Computed values

According to hybrid DFT (HSE06), a neutral Si-on-Nb antisite defect (SiNb) in NbNiSi2 in P4/nmm, No. 129 (32-atom host supercell) has a density of states within about 0.4 eV of the Fermi level of 0.274 states/eV per atom, a spin polarisation near the Fermi level of -15.47 % and a largest spin moment on one atom of 0.555 μB.